Simulation summary

According to r2SCAN, Ni5Ge3 (C2/c) (at 20 GPa) has a cell volume per atom of 11.1 Å3/atom.
At the RPBE level, rhombohedral Sc2YAlO6 (R3) shows an electron band mass of 3.67 m₀.